Calculated properties

Q: What does r2SCAN give for triclinic Tl2SiSe3 (P-1)?
A: The mean electronic relative permittivity is 6.886 and the long-wavelength refractive index (mean over directions) is 2.624.

Measurements on SnO2 (P42/mnm) find a refractive index of 1.997 (at 589 nm). Measurements on SnO2 (rutile, P42/mnm) find an electronic permittivity of 3.9.
Task: estimate the PBEsol result for orthorhombic SnO2 (Pbca) (remark: doubtful).
Answer: mean electronic relative permittivity 4.588 and long-wavelength refractive index (mean over directions) 2.142

Q: What does r2SCAN give for rhombohedral SrBaK2I6 (R3)?
A: The mean electronic relative permittivity is 2.904, the long-wavelength refractive index (mean over directions) is 1.704 and the birefringence (extraordinary less ordinary index) is 0.000.

Q: What does PBEsol give for tetragonal CdCu2I4 (I-42m) (remark: doubtful)?
A: The mean electronic relative permittivity is 5.917 and the long-wavelength refractive index (mean over directions) is 2.432.

Task: estimate the AK13 result for SrPbHf2O6 (Imm2).
Answer: mean electronic relative permittivity 4.625 and long-wavelength refractive index (mean over directions) 2.151

Q: What does r2SCAN give for tetragonal ZrCdRbCsO4 (I-4)?
A: The mean electronic relative permittivity is 3.158, the long-wavelength refractive index (mean over directions) is 1.777 and the birefringence (extraordinary less ordinary index) is -0.034.

Task: estimate the r2SCAN result for ScGe2InSeS4 (Cm) (remark: doubtful).
Answer: mean electronic relative permittivity 12.90 and long-wavelength refractive index (mean over directions) 3.592

Task: estimate the r2SCAN result for monoclinic GaKS2 (C2/c).
Answer: mean electronic relative permittivity 3.619 and long-wavelength refractive index (mean over directions) 1.903